First-principles data

Formula & Space group & Case & Theory & Remark & Result \\
\hline
CuAu-I ordered In$_{0.5}$Ga$_{0.5}$As & - & $\mathrm{Si_{In}}$ defect, In and Ga in alternate (001) planes (the real alloy is mostly random), charge +1, D2d symmetry, local vibrational mode: the highest of 2 & r2SCAN meta-GGA & - & harmonic frequency 357 cm^-1; harmonic vibrational frequency (64-site supercell, single k-point) 361 cm^-1; harmonic LVM frequency ω with ³⁰Si instead of ²⁸Si as the defect Si atom 347 cm^-1 \\
amorphous In-Ga-O with In:Ga = 1:1 & - & In atom (bonded to 5 O and 1 H; to 5 O without the defect; 2.12 Å from the defect) at an O vacancy holding two H (charge 0; as two H on metals; the missing O was bonded to 3 Ga; nearest metals Ga at 1.6 Å, Ga at 2.1 Å, Ga at 2.4 Å, In at 3.3 Å and Ga at 3.4 Å) & HSE06 on r²SCAN geometries & such values missed their lab check, which had only other elements; a learned potential made the glass; includes a lasting rearrangement of the glass & quadrupole coupling constant C_Q of ¹¹⁵In -350 MHz \\
monoclinic HfO$_2$ & - & $\mathrm{Lu_{Hf}}$-$\mathrm{Zr_{Hf}}$ pair, charge -1, atom: Lu with 7 O at 2.15 to 2.33 Å, part of the defect & r2SCAN meta-GGA & - & net Bader charge on Lu in the ground state 2.20 e \\
Si2H6 adsorbed on Si-terminated CoSi2(111) precovered with 2.7 Me-amd per nm² & - & 1.49 nm² cell, Me-amd: N,N'-dimethylacetamidinate & r²SCAN+rVV10//rev-vdW-DF2 & the same calculation in rev-vdW-DF2 missed its lab check on clean surfaces; the layer has a lower arrangement that the search missed & adsorption energy (negative values indicate binding) -0.45 eV \\
substitutional Y–Te vacancy complex, with Y at the Mo site, in freestanding monolayer 2H-MoTe$_2$ & - & - & HSE06 hybrid DFT & such values missed their lab check & E(-/2-) - E$_{VBM}$ 1.42 eV; E$_{CBM}$ - E(-/2-) 0.15 eV; (-1/-2) charge transition level relative to the vacuum level -3.80 eV \\
N out-diffusion at Al-terminated Al$_3$Ti(110) & - & absorbed N (up to 2.15 Å deep) to adsorbed, each in its lowest-energy site, 1.4 atoms/nm² & rev-vdW-DF2 + harmonic transition-state theory & not checked against measurements & decadic logarithm of the 200 °C rate coefficient in s⁻¹ 2.4; decadic logarithm of the 300 °C rate coefficient in s⁻¹ 4.2; decadic logarithm of the 400 °C rate coefficient in s⁻¹ 5.5 \\
alpha-Al$_2$O$_3$ & - & $\mathrm{C_{O}}$-$\mathrm{C_{O}}$ pair, charge +1, spin 1/2, about C1 symmetry, nucleus: C with 1 C at 1.32 Å and 3 Al at 2.04 to 2.10 Å, part of the defect, 1.32 Å from the atom with the most spin & HSE06 hybrid DFT & - & isotropic HFCC for ¹³C -6.91 MHz; anisotropic ¹³C HFC A$_{aniso}$ (A∥ = A$_{iso}$ + 2A_aniso) 30.3 MHz; Voronoi spin population of the atom 0.281 electrons; PAW-sphere s spin population of the atom 0.004 electrons; spin-up minus spin-down p occupation in the atom's PAW sphere 0.139 electrons \\
monoclinic ZrO$_2$ & - & $\mathrm{Sr_{Zr}}$-$\mathrm{Ta_{Zr}}$ pair, charge 0, spin 1/2, about C1 symmetry, nucleus: Zr with 7 O at 2.04 to 2.31 Å, 3.91 Å from the atom with the most spin & HSE06 hybrid DFT & this charge is never the stable one; the isotropic part lacks core polarization & ⁹¹Zr dipolar hyperfine term T (A∥ = a$_{iso}$ + 2T) -3.49 MHz \\
amorphous Ga-Zn-O with Ga:Zn = 1:1 & - & Zn atom (bonded to 4 O; 3.49 Å from the defect) at an O vacancy holding one H (charge -1; as H on metal; the missing O was bonded to 2 Ga and 1 Zn; nearest metals Ga at 1.2 Å, Ga at 1.7 Å, Zn at 2.7 Å, Ga at 3.5 Å and Zn at 3.6 Å) & r2SCAN meta-GGA & such values missed their lab check; a learned potential made the glass; metals trap two of the electrons & C_Q (e²qQ/h) of ⁶⁷Zn 17.7 MHz; quadrupolar asymmetry parameter η$_Q$ 0.46 \\
hydroxylated wurtzite ZnO(0001), with 5.6 bridging OH per nm² & - & surface O atom (bonded to H and 2 Zn; donating an H bond to O; 0.2 Å above the adsorbate-free surface's top heavy atom; one of 2 alike) beside the adsorbed product of the step O-InMe(dmp)* + H2O → O-In(OH)(dmp)* + CH4 (earlier: InMe2(dmp) binds at O-H and loses Me as CH4; dmp = 3-dimethylaminopropyl), coverage 0.92 per nm² & r²SCAN ΔSCF on r²SCAN+rVV10 geometries & its lab check passed, but had no case like this; the slab has an unscreened polarization field; the product may have lower forms & O 1s core-level shift from the substrate line (final-state part only) 0.90 eV \\
scission of surface-bound Al(C$_2$H$_5$)Cl into surface-bound AlCl and C$_2$H$_5$ on the Al/Ru termination of RuAl(110) & - & - & rev-vdW-DF2 & an earlier saddle may be higher & Al-C separation at the saddle point for the dissociating bond 3.21 Å; imaginary frequency of the transition state (magnitude, rigid slab) 166 cm^-1; net QTAIM charge on the adsorbate in the transition state 0.49 e; ΔZPE‡ (forward) -0.03 eV \\
the gas-phase dissociative ionization e⁻ + PH(NMe2) → PH + NMe2⁺ (rearranged) + 2 e⁻ & - & - & B2GP-PLYP-D3(BJ)//ωB97X-D3(BJ) & not checked against measurements & reaction threshold energy from thermochemistry at 0 K 8.64 eV \\
ZrO$_2$ (polar orthorhombic, No. 29) doped with Ge and Ti on 6.25% and 6.25% of the cation sites respectively & - & fully relaxed, single Zr$_{28}$Ge$_2$Ti$_2$O$_{64}$ SQS & r²SCAN+rVV10 & the polar phase is strongly distorted & ECN of Ge 5.0; d$_{mean}$(Ge), bond length 1.877 Å; ECN of Zr 6.3; d$_{mean}$(Zr), bond length 2.127 Å; ECN of Ti 5.2; d$_{mean}$(Ti), bond length 1.951 Å \\
the reaction COH* → CO* + H* on Al/Cu-terminated θ-CuAl2(101) & - & - & RPBE//rev-vdW-DF2 & - & E$_a$ from the adsorbed reactant 0.55 eV \\
aqueous oxidation of the Si-B bond of SiH2(OH)-BH3⁻ (a cluster model of boron-doped silicon) by H2O2 with F⁻ & - & 3 more explicit waters, c(etchant) = 1 mol/L, etchant preassembled, oxidation in one step & ωB97M-V/C-PCM//B3LYP-D4 & this method missed its lab check; continuum solvation is poor at so high a charge & relative Gibbs energy of the pre-reactive complex (25 °C, separated reactants as zero) 20.7 kJ mol⁻¹; activation Gibbs energy ΔG‡ with respect to separated reactants, Si–O and B–O bonds forming, Si–B and O–O bonds breaking, H transfer, 25 °C 137.6 kJ mol⁻¹; relative Gibbs energy of the post-reaction complex (25 °C, separated reactants as zero) -465.4 kJ mol⁻¹ \\
clean Si(100) surface with the p(2×2) buckled-dimer reconstruction & - & one impact of a neutral 50 eV Kr atom, incident perpendicular to a 0 K slab, targeted 0.1 Å from the uppermost Si atom, undeflected path passing 0.10 Å from a top Si atom and 1.82 Å from one 1.4 Å below the top, depths positive below and negative above the uppermost host atom & r²SCAN molecular dynamics & one trajectory, not a mean & total kinetic energy of the slab atoms after 36.1 fs 31.09 eV; total kinetic energy of the slab atoms after 49.1 fs 23.76 eV; total kinetic energy of the slab atoms after 118.4 fs 15.69 eV; total kinetic energy of the slab atoms after 241.8 fs 11.66 eV; total kinetic energy of the slab atoms after 367.8 fs 11.33 eV; total kinetic energy of the slab atoms after 535.8 fs 8.40 eV \\
neodymium-doped ZrO$_2$, monoclinic P21/c polymorph, 6.25% cation-site substitution, 1.56% of O sites vacant as compensation & - & epitaxial constraint: polar phase (111), biaxial strain +2%, orientation of lowest energy for this phase, 1 SQS, Zr$_{30}$Nd$_2$O$_{63}$ & r²SCAN+rVV10 & not checked against measurements & direction-averaged clamped-strain static permittivity 21.7; static relative permittivity perpendicular to the film plane, strain held fixed, long axis inclined about 55° and twofold axis about 55° to the normal, the normal within the obtuse monoclinic angle 22.1; direction-averaged optical permittivity 4.98; smallest principal static relative permittivity, strain-clamped 18.9; middle principal static relative permittivity at fixed strain 22.4; maximum principal static dielectric constant, strain-clamped 23.9 \\
In-Ga-Zn oxide (amorphous, 1:3:6 metal atomic ratio) & - & O atom (bonded to 2 Ga and 2 Zn; 3.20 Å from the defect) at an O vacancy holding two H (charge 0; as two H on metals; the missing O was bonded to 4 Zn; nearest metals Zn at 1.8 Å, Zn at 2.1 Å, Zn at 2.4 Å, Zn at 2.8 Å and Ga at 3.4 Å) & r2SCAN meta-GGA & not checked against measurements; a learned potential made the glass; with the core hole its sign may differ & O 1s XPS binding energy shift (initial-state approximation) referenced to the mean of all O sites in the defect-free film 0.65 eV; O 1s BE shift (initial state only, same atom, defective minus pristine) 0.29 eV \\
B1 MgO & - & $\mathrm{Hf_{Mg}}$ defect, net magnetization 1 μB (q = +1), 2 μB (q = 0) & DD-r²SCAN + one-dimensional multiphonon theory with HSE06 coupling & other routes probably dominate; such values missed their lab check badly, and real capture can be far faster & direct NMP electron capture cross section, 300 K, charge state +1 1.5e-17 cm² \\
vacuum-separated Hf$_{0.5}$Zr$_{0.5}$O$_2$ (101) slab containing 8 cation planes and constructed from the non-centrosymmetric orthorhombic structure (space group Pca2_1) & - & polarization along c, alternating Hf and Zr planes, 3 O replaced by NH per 37 Å² cell on each surface & HSE06 on r²SCAN+rVV10 geometries & not checked against measurements; it may have no barrier to the lower form; sensitive to the arrangement of H; only metastable; the k-mesh can miss a band edge & electron affinity χ of the positively poled surface, referenced to the bulk conduction band minimum -0.09 eV; bulk-referenced electron affinity (negative polarization face) 1.80 eV \\
amorphous SiO2 with 4.1 OH per nm² & - & band of the Si-O stretch of O bonded to Ru and Si (one mode per cell) at the reacting site before the step O-H* + O-Ru(C5H5)* → (O)2Ru* + CpH (earlier: RuCp2 binds at O-H and loses Cp as CpH), 1.5 nm² cell & rev-vdW-DF2 & not checked against measurements; one small patch, and a learned potential made the glass & infrared band strength per cell for out-of-plane polarisation 65 km/mol \\
single Pd adatom at a type-A step edge (square microfacet) of Ir(111) & - & - & transition-state theory on PBEsol with r²SCAN+rVV10's prefactor & the same calculation in r2SCAN+rVV10 missed its lab check on barriers & jump rate per path parallel to the step at its foot, 25 °C 6.4 s⁻¹; jump rate per path parallel to the step at its foot, 100 °C 1600 s⁻¹; jump rate per path parallel to the step at its foot, 250 °C 850000 s⁻¹; jump rate per path parallel to the step at its foot, 400 °C 2.8e+07 s⁻¹ \\
InAl3P4 & P-43m & K on In's site, an ordered alloy & HSE06 hybrid DFT & a charge may not be stable; a further charge may be stable & highest stable charge state 3 e \\
cubic ScAl & Pm$\bar{3}$m, #221 & beryllium diffusion by exchange with a vacancy, occupying the Al lattice site, associated with a missing Al atom & PBEsol on r²SCAN geometries & the same calculation in r2SCAN missed its lab check; the whole cell distorts, so it may depend on the cell's size; an upper bound & Q at fixed vacancy concentration 2.65 eV \\
borosilicate glass with four B to 15 Si (modelled as Si30B8O72) & - & one HF molecule, at one cell's lowest site, centred 2.64 Å from the nearest atom of the undisturbed glass, closest contact H to O 1.69 Å & r²SCAN on r²SCAN+rVV10 geometries & not checked against measurements; the glass is a bond-switching model & solution energy (relative to the free gas, negative if bound) -0.42 eV \\
In-Ga-Zn oxide (amorphous, 3:1:1 metal atomic ratio) & - & O atom (bonded to 1 In, 1 Ga and 1 Zn; 2.87 Å from the defect) at an O vacancy holding one H (charge +1; as H on metal; the missing O was bonded to 3 In; nearest metals In at 2.0 Å, In at 2.1 Å, In at 2.3 Å, Zn at 2.8 Å and Ga at 3.3 Å) & r2SCAN meta-GGA & such values missed their lab check; a learned potential made the glass; includes a lasting rearrangement of the glass; the sign means little, as η is near 1 & oxygen-17 quadrupolar coupling C_Q 4.96 MHz; quadrupolar asymmetry parameter η$_Q$ 0.98 \\
zinc-blende GaAs & F$\bar{4}$3m, #216 & $\mathrm{As_{Ga}}$-$\mathrm{B_{Ga}}$ pair, charge +1, spin 1/2, about Cs symmetry, nucleus: As with 3 Ga at 2.46 to 2.47 Å and 1 As at 2.57 Å, 4.5 Å from the atom with the most spin & HSE06 hybrid DFT & the isotropic part lacks core polarization; in a test radical the isotropic part was over 25% off the all-electron value & arsenic-75 hyperfine tensor eigenvalue with the smallest absolute value 153 MHz; ⁷⁵As A-tensor principal value (second largest in magnitude) 157 MHz; ⁷⁵As principal hyperfine coupling constant of largest magnitude 368 MHz \\
gas-phase oxidative addition NbHCp2 + HI → NbH2Cp2I & - & - & ωB97M-V//ωB97X-D3(BJ) & this method missed its lab check on transition metals' reaction enthalpies & enthalpy of reaction at 298 K -173.0 kJ mol⁻¹; reaction free energy ΔG at 100 °C and 1 bar -106.6 kJ mol⁻¹; reaction free energy ΔG at 200 °C and 1 bar -88.5 kJ mol⁻¹; reaction free energy ΔG at 300 °C and 1 bar -70.2 kJ mol⁻¹; reaction free energy ΔG at 400 °C and 1 bar -51.9 kJ mol⁻¹ \\
Cu(100) (clean surface) & - & N atom (in N2; bonded to N, and to Cu of the surface) of reacted N2O (split into N2 (on Cu) and O (on Cu)), θ = 0.99 nm⁻² & PBEsol ΔSCF on r²SCAN+rVV10 geometries & other products may be lower & N 1s core-level binding energy relative to E$_F$ (calibrated against one experimental peak) 400.59 eV \\
second intermediate in the aqueous cleavage of the Si-B bond of SiF3-BH3⁻ (a cluster model of boron-doped silicon) by HF2⁻ & - & 3 further explicit waters, etchant at 1 mol/L, associative path; at this point: adduct & ωB97M-V/SMD//B3LYP-D4 & continuum solvation is poor at so high a charge & WBI of the Si–B bond to the leaving group 0.36; intrinsic atomic orbital (IAO) charge on the Si center 1.98 e; IAO atomic charge on the departing B atom -0.31 e \\
amorphous In-Ga-Zn oxide (In:Ga:Zn = 2:1:3) & - & Zn atom (bonded to 4 O; 3.98 Å from the defect) at an O vacancy holding one H (charge +1; as H on metal; the missing O was bonded to 2 In and 2 Zn; nearest metals Zn at 1.8 Å, In at 2.0 Å, In at 2.5 Å, Zn at 2.7 Å and In at 3.5 Å) & LAK on r²SCAN geometries & such values missed their lab check; a learned potential made the glass & C_Q (e²qQ/h) of ⁶⁷Zn 26.2 MHz \\
beta-Ga$_2$O$_3$ & - & vanadium atom occupying a gallium lattice site, charge-state-specific ground-state geometry & r2SCAN meta-GGA & its two charges lie on unlike sites or axes; not checked against measurements & E(2+/+) - E$_{VBM}$ 1.35 eV; ∂(ε(+2/+1) − E$_{VBM}$)/∂P -16 meV/GPa; pressure coefficient of the (+2/+1) transition level relative to the conduction band, as depth below the CBM 61 meV/GPa \\